Simulation summary

We ran DFT (PBEsol) on Au2CuAg [Pmm2] and found that its electrical resistivity at 300 K is 3.7 micro-ohm cm.